DFT results

[optB88-vdW] tetragonal diplatinum silicide: density of states within about 0.2 eV of the Fermi level = 0.246 states/eV per atom, mean Fermi velocity = 10.94 10⁵ m/s
[rSCAN] zircon-type scandium orthovanadate (space group I4₁/amd, #141) (remark: doubtful: it includes the strain energy of another functional's geometry): formation energy = -3.2 eV per atom
[PBEsol] MnLa₂O₄ (space group I4/mmm, #139) (remark: not the ground state): transverse speed of sound in a polycrystal = 2.978 km/s, elastic Debye temperature = 408.7 K
[PBEsol] CdZr₃C (space group Pm3̄m, #221): electron-phonon coupling constant λ = 0.352, electrons' mean free path at 300 K = 5.020 nm